Simulation summary

Calculations on tetragonal Al3ScCu4Sr4N4 (space group I4mm, No. 107) with DFT (PBEsol) yield a near-Fermi-level density of states (DOS, window half-width ≈ 0.4 eV) of 0.267 states/eV per atom, a maximum phonon frequency at Γ (simulation cell) of 784.3 1/cm and a SrCuAlN–SrCuScN mixing energy (P4/nmm endmembers as reference) of 3.601 meV atom⁻¹. Calculations on orthorhombic In2Ag3Au8 (space group Cmmm, No. 65) with DFT (r2SCAN) (remark: without LO-TO splitting) yield a maximum zone-center phonon frequency (no LO-TO splitting) of 163 1/cm.